DFT results

Crystal; System; Method; Remark; ΔBE (O 1s, same atom, with defect minus without) [eV]
amorphous ZrO2 film on amorphous Al2O3; "O atom (bonded to 3 Zr at 2.02 to 2.12 Å; 2.7 Å from the defect's centre; 4.3 Å into the amorphous ZrO2 from the interface) at an O vacancy (charge +1; spin moment 1 μB; 5.6 Å into the amorphous ZrO2 from the interface) in a stack"; HSE06 ΔSCF; "atoms' shifts narrowly missed their lab check; one small model of the interface; the mean of any spin-split line; includes a wider rearrangement of the stack"; 0.17